Simulation summary

With r2SCAN+U, we obtain for cubic ScPuF6 (Fm-3m) a formation energy of -4.15 eV per atom.